DFT results

orthorhombic zirconium disilicide (ZrSi₂) [Cmcm], manganese substituting for silicon (MnSi), most favorable crystallographically distinct site, rich conditions limited only by the pure elements or spontaneous vacancies, no other intermetallics or compounds included / RPBE on r2SCAN geometries (remark: not checked against measurements) / solution energy of Mn under Zr-rich conditions, relative to bulk Mn 0.00 eV / solution energy of Mn under Si-rich conditions, relative to bulk Mn 0.83 eV
zircon (ZrSiO₄), palladium substituting for zirconium (PdZr) / DFT (r2SCAN) (remark: the spin is unsure) / unpaired-electron count n_unp at a net charge of 0 0.0 / unpaired-electron count n_unp at a net charge of -1 1 / unpaired-electron count n_unp at a net charge of -2 2 / unpaired-electron count n_unp at a net charge of -3 1 / local magnetic moment on the Pd atom in charge state -1, within its PAW sphere 0.64 μB / local magnetic moment on the Pd atom in charge state -2, within its PAW sphere 1.49 μB
reaction [Ga(H₂O)₆]³⁺ + C₅H₁₀NO₂S⁻ ⇌ [Ga(C₅H₁₀NO₂S)(H₂O)₄]²⁺ + 2 H₂O in aqueous solution, ligand, in any protonation state: L-methioninate / PBE0-D3(BJ)/SMD//B3LYP-D4 with 12 explicit outer waters (remark: the same calculation in ωB97M-V/SMD missed its lab check; the method's mean absolute error on like measurements is 3.3 log units) / log₁₀ K_bind (25 °C) 11.5
YAG (YAG), bismuth-for-aluminum substitution, at the 16a Wyckoff position with 6 O nearest neighbours, average distance 1.92 Å / DD-RSH-CAM / distance between Bi and its nearest neighbor O in the +2 charge state 2.03 angstrom / Δr(Bi) from the lattice site, q = +2 0.00 angstrom / distance between Bi and its nearest neighbor O in the 0 charge state 2.25 angstrom / Δr(Bi) from the lattice site, q = 0 0.00 angstrom
rhombohedral BaTiO3 [R3m], Br on O's site / DFT (r2SCAN) / unpaired-electron count n_unp at a net charge of +1 0.0 / unpaired-electron count n_unp at a net charge of 0 1
interstitial O atom in the vicinity of the a-Al₂O₃/a-InGa₃Zn₂O₈ interface, layer: amorphous Al₂O₃, distance from interface 1: 5.4 Å, bonded atoms: 1 Al + 1 O (charge 0), 3 Al (charge -2) / HISS (remark: one site in one model; a metastable level in HSE06; the same calculation in HSE06 missed its lab check) / (0/-1) charge transition level above the a-InGa₃Zn₂O₈ VBM 3.32 eV / (-1/-2) charge transition level above the a-InGa₃Zn₂O₈ VBM 1.66 eV
one Ag interstitial in carbon-doped oxide (SiCOH) with a methyl-to-Si ratio of 1/3, charge +2, Fermi level at the gap centre, ⟨lowest-energy site⟩ averaged over the simulation cells / PBEsol on r2SCAN geometries (remark: not checked against measurements; the glass is a bond-switching model) / dissolution energy relative to bulk Ag 5.99 eV / E_sol (ref. free Ag atom) 2.90 eV
amorphous In-Ga oxide (In:Ga = 3:1), O atom (bonded to 3 In; 2.53 Å from the defect) at an O vacancy holding two H (charge 0; as two H on metals; the missing O was bonded to 3 In and 1 Ga; nearest metals In at 2.1 Å, Ga at 2.2 Å, In at 2.3 Å, In at 2.4 Å and In at 3.3 Å) / HSE06 on r2SCAN geometries (remark: such values missed their lab check; a learned potential made the glass) / electric quadrupole coupling constant C_Q of the O-17 nucleus 6.25 MHz
SiMe3(NMe2) adsorbed on bare zinc-blende ZnS(110), not dissociated, surface concentration 0.82E14 cm-2 / RPBE-D3//r2SCAN+rVV10 (remark: the same calculation in r2SCAN+rVV10 missed its lab check) / adsorption energy (negative if bound) -1.00 eV
In-Ga-Zn oxide (amorphous, 1:3:6 metal atomic ratio), O atom (of a hydroxyl; neighbours Zn at 2.02 Å (which has 4 O), Ga at 2.10 Å (5 O), Zn at 2.28 Å (3 O); H at 0.967 Å; 0.97 Å from the defect) at interstitial H (charge -1; as a hydroxyl; nearest metals Zn at 2.3 Å, Zn at 2.5 Å, Ga at 2.6 Å, Ga at 2.6 Å and Zn at 2.7 Å) / LAK on r2SCAN geometries (remark: such values missed their lab check; a learned potential made the glass; it may ionize in a larger cell; metals trap two of the electrons, and in HSE06 such forms are almost never as stable as charge +1) / electric quadrupole coupling constant C_Q of the O-17 nucleus -6.68 MHz / EFG asymmetry parameter η 0.15
monoclinic hafnium oxide [P2₁/c], zirconium–yttrium defect pair (ZrHf–YHf), charge 0, spin 1/2, about C1 symmetry, nucleus: Hf with 7 O at 2.04 to 2.21 Å, 2.14 Å from the atom with the most spin / hybrid DFT (HSE06) / net spin within the atom's Voronoi cell -0.014 electrons / local s-channel spin population (PAW-sphere projection) -0.001 electrons / p-projected spin magnetization within the atom's PAW sphere -0.001 electrons / d-orbital spin population in the atom's PAW sphere -0.014 electrons
O vacancy with added Cl near the interface of nitrided SiO2 on the polar faces of 4H-SiC, 0.9 Å past interface 1 into nitrided amorphous SiO₂ on the 4H-SiC(0001) Si face / hybrid DFT (HSE06) (remark: one site in one model; not checked against measurements) / E_b(Cl) at constant q = +1 (vs. free Cl atom, E_b > 0 means bound) 4.55 eV / E_b(Cl) at constant q = 0 (vs. free Cl atom, E_b > 0 means bound) 1.88 eV / E_bind relative to an isolated Cl atom (Fermi energy at the 4H-SiC VBM, positive for exothermic binding) 4.09 eV / energy released on binding a free Cl atom with the Fermi level in the middle of the 4H-SiC band gap 3.01 eV / energy cost of removing the bound Cl as a free atom with E_F at the conduction band edge of 4H-SiC 1.89 eV
zinc blende BeO, fully relaxed cell / r2SCAN+rVV10 / cell volume normalized per cation site 13.62 Å^3
trigonal divanadium nitride (V₂N) [P3̄1m], interstitial osmium (Osᵢ) diffusion / DFT (r2SCAN) / net atomic charge of Os from Bader analysis, lowest-energy state -1.74 e / magnetic moment of Os in the lowest-energy state 0 μB / ground-state relaxation volume 19.6 Å^3 / closest Os-V contact in the lowest-energy structure 2.17 angstrom
interstitial hydrogen in amorphous Ga₂O₃, model 3 (180 atoms/cell) / HSE06 (relaxed in HSE06) (remark: a learned potential made the glass; the activation energy is too high, to judge by measurements) / long-range diffusion barrier relative to the most stable site, q = +1 1.05 eV
substitutional Zn on the Al site at the coincidence-site interface of Al-terminated θ-CuAl₂(001) and TiN(001), lowest-energy site, one solute atom per 0.72 nm², 1:4 surface unit cell match, twist angle 0°, TiN strain 0.3% and 0.3% / DFT (r2SCAN) (remark: an idealized interface, with no sites tried inside the TiN) / shortest Zn-N distance from the solute 2.10 angstrom / shortest Zn-Cu distance from the solute 2.44 angstrom / shortest Zn-Al distance from the solute 2.64 angstrom / Bader partial charge of the Zn impurity atom -0.04 e / V_Voronoi of the Zn solute 15.8 Å^3
niobium cluster (n = 2) on a bare GaN(101̄0) substrate / r2SCAN+rVV10 (remark: this method missed its lab check; reactions weren't searched for, so a lower one may exist) / energy of the surface-bond-breaking configuration relative to the lowest-energy intact configuration -0.73 eV
the aqueous cleavage of the Si-O bond of Si(OSiH3)F2-OSiH3 (a cluster model of SiO2) by H3PO4 with H3O⁺, 3 further explicit waters, etchant at 1 mol/L, its parts already together, associative path / PBE0-D3(BJ)/SMD//B3LYP-D4 (remark: this method missed its lab check) / ΔG_RC relative to isolated reactants (T = 25 °C) 33.6 kJ/mol / G(TS1) − G(separated reactants) for Si–O formation at 25 °C 66.8 kJ/mol / ΔG(separated reactants → adduct Int2) at 25 °C 54.7 kJ/mol / Gibbs free energy of the third intermediate (adduct) relative to the separated reactants at 25 °C 67.4 kJ/mol / Gibbs free energy change from the isolated reactants to transition state 3 (silicon–oxygen bond scission) at 25 °C 71.8 kJ/mol
H/Ge(100)-(2×1) (1 ML, one H per dimer atom), C atom (in C4H10AlO; bonded to 3 H and C; one of 2 alike) of the adsorbed product of the step Ge-H* + AlMe2(OiPr) → Ge-AlMe(OiPr)* + CH4, surface concentration Γ = 0.78 nm⁻² / PBEsol ΔSCF on r2SCAN+rVV10 geometries (remark: not checked against measurements; the product may have lower forms) / C 1s core-level shift (CLS) referenced to the C atom with 3 H and one C as neighbors in an isolated AlMe2(OiPr) molecule -1.01 eV
clean β-Si₃N₄(101̄0) surface, Br atom (bonded to H, and to Si of the surface) of intact adsorbed HBr, surface concentration Γ = 0.76 nm⁻² / HSE06 ΔSCF on r2SCAN+rVV10 geometries (remark: not checked against measurements; at best metastable, as a reacted form is lower; less sure, as electrons probably drifted into a level that the hole pulls down) / Br 3d5/2 XPS chemical shift referenced to the Br atom bonded to H in the free HBr molecule 0.71 eV
non-crystalline In-Ga oxide of metal composition In:Ga = 1:5, Ga atom (bonded to 4 O; to 5 O without the defect; 3.87 Å from the defect) at an O vacancy (charge +2; the missing O was bonded to 3 Ga; nearest metals Ga at 2.1 Å, Ga at 2.5 Å, Ga at 2.8 Å, Ga at 3.1 Å and Ga at 3.2 Å) / DFT (r2SCAN) (remark: such values missed their lab check; a learned potential made the glass) / ⁷¹Ga NMR quadrupolar coupling parameter C_Q 24.5 MHz / EFG asymmetry parameter η 0.07
unpassivated (0001) face of hexagonal La₂O₃, ordered monolayer of the carboxylic acid C5H10O2 (R-COOH → RCOO* + H*, R = butyl, H* on a surface anion), 3.74 × 10¹⁴ molecules/cm², 2 per cell / r2SCAN+rVV10 on rev-vdW-DF2 geometries (remark: not checked against measurements; includes a rearrangement of the surface) / ΔE_rxn per molecule (vs uncoated surface + gas, negative if favourable) -2.42 eV
monoclinic ZrO2 [P21/c], Cl on O's site next to a vacancy of O, charge 0, spin 1/2, on the O site with 3 Zr at a mean 2.09 Å and the O site with 3 Zr at a mean 2.09 Å, about C1 symmetry, nucleus: Zr with 5 O at 2.11 to 2.34 Å and 1 Cl at 2.42 Å, with the most spin / hybrid DFT (HSE06) (remark: not checked against measurements) / C_Q(⁹¹Zr) -40.0 MHz / EFG asymmetry parameter η 0.13
H/Si(100)-(2×1) (1 ML, one H per dimer atom), C atom (in C9H17N2Zr; bonded to 3 H and N; one of 4 alike) of the adsorbed product of the step Si-H* + ZrCp(NMe2)3 → Si-Zr(C5H5)(NMe2)2* + HNMe2, surface concentration Γ = 0.85 nm⁻² / PBEsol ΔSCF on r2SCAN+rVV10 geometries (remark: not checked against measurements; the product may have lower forms) / C 1s binding energy shift with respect to C bound to 3 H and one N in gas-phase CpZr(NMe2)3 -0.28 eV
α-quartz SiO2 [P3221], Os on Si's site, charge +2, spin 1, about C2 symmetry, nucleus: O with 2 Si at 1.59 to 1.64 Å, 3.52 Å from the atom with the most spin, mean of 2 alike / DD-PBE0 on HSE06 geometries (remark: the ground state is unsure) / isotropic hyperfine parameter a for ¹⁷O -0.50 MHz / anisotropic ¹⁷O hyperfine coupling constant b (A∥ = a + 2b) -0.41 MHz / e²qQ/h for ¹⁷O -5.32 MHz / net spin within the atom's Voronoi cell 0.002 electrons
reaction CpH* → (Cp)* + H* on Al/Cu-terminated η2-CuAl(001) (axes b < c < a) / optB88-vdW//rev-vdW-DF2 (remark: the same calculation in rev-vdW-DF2 missed its lab check) / transition-state energy relative to the adsorbed reactant 0.84 eV / saddle-point energy with respect to the gaseous reactant -0.89 eV
cadmium telluride (CdTe), cadmium antisite on the tellurium site (CdTe), charge 0, atom: Te with 4 Cd at 2.81 to 3.56 Å, 2.4 Å from the defect / DFT (r2SCAN) / ground-state Bader charge of Te -0.60 e / Te Bader charge variation ΔQ with respect to the perfect lattice 0.00 e
polar orthorhombic (Pca21) ZrO2 with Ga on 3.12% of the cation sites and V on 3.12% of the cation sites, stress-free, one quasi-random Zr30GaVO64 cell, single domain, axis 1 the long one and 3 along the polarization as counted from fluorite / r2SCAN+rVV10 (remark: not checked against measurements) / stiffness coefficient C44 77 GPa / stiffness coefficient C55 71 GPa / stiffness coefficient C66 105 GPa
reaction Ir(EtCp)(cod)* → Ir(cyclo[C(CHCH3)CHCHCHCH])(cod)* + H* on Ir(111) precovered with 5.6 CO per nm², 1.61 nm² cell, cod: 1,5-cyclooctadiene / r2SCAN+rVV10//rev-vdW-DF2 (remark: the same calculation in rev-vdW-DF2 missed its lab check on clean surfaces' barriers; the barrier may be too high, as the path starts above the reactants' lowest state; only an estimate, as no saddle converged) / transition-state energy relative to the adsorbed reactant 1.02 eV / transition-state energy relative to that on the clean surface, both referenced to the gas phase 0.48 eV
gas-phase protolysis Pt(CH3)3Cp + CH3OH → Pt(CH3O)(CH3)3 + CpH / transition-state theory with Eckart tunneling on r2SCAN-D4//ωB97X-D3(BJ) (remark: the same calculation in ωB97M-V missed its lab check on rates) / log₁₀ of the second-order rate constant (cm³ molecule⁻¹ s⁻¹) in the infinite-pressure limit at 100 °C -26.4 / log₁₀ of the second-order rate constant (cm³ molecule⁻¹ s⁻¹) in the infinite-pressure limit at 200 °C -22.8 / log₁₀ of the second-order rate constant (cm³ molecule⁻¹ s⁻¹) in the infinite-pressure limit at 300 °C -20.9 / log₁₀ of the second-order rate constant (cm³ molecule⁻¹ s⁻¹) in the infinite-pressure limit at 400 °C -20.0
sinoite (disilicon dinitride oxide), fluorine–aluminum defect pair (FO–AlSi), charge -1, spin 1/2, about C1 symmetry, nucleus: N with 3 Si at 1.72 to 1.75 Å, 1.75 Å from the atom with the most spin / PBEsol on HSE06 geometries (remark: this charge is never the stable one) / isotropic ¹⁴N hfcc 8.69 MHz / ¹⁴N anisotropic hyperfine constant b (A∥ = a + 2b) 1.10 MHz / e²Qq/h (¹⁴N) -2.23 MHz / net spin within the atom's Voronoi cell 0.024 electrons
cubic osmium monosilicide (OsSi) [Pm3̄m] / PBEsol on rescaled r2SCAN geometries (remark: not checked against measurements) / bulk ballistic conductance per unit area along [001] at room temperature 0.445 ×10¹⁵ S/m²